DFT results

* triclinic Mg₄TiN₄ [P1̄, triclinic]: hybrid DFT (HSE06) calculated Eg 2.78 eV
* tetragonal Be₂PbSiP₄ [I4̄, tetragonal]: hybrid DFT (HSE06) calculated Eg 0.63 eV